First-principles data

Compound; System; Method; Remark; Smallest-magnitude eigenvalue of the iron-57 hyperfine A-tensor [MHz]; Principal component of the ⁵⁷Fe hyperfine tensor (second largest in magnitude) [MHz]; Largest-magnitude principal value of the ⁵⁷Fe hyperfine tensor [MHz]; Core-electron contribution to the iron-57 contact hyperfine constant [MHz]
rock salt MgO; substitutional Fe impurity at the Mg site, charge +2, spin 2, about D4h symmetry, nucleus: Fe with 6 O at 1.90 to 2.09 Å, part of the defect and with the most spin; DFT-HSE06; "transition-metal guests' couplings missed their lab check; the orbital term is left out, and may be large"; -9.62; -19.1; -19.1; -31.4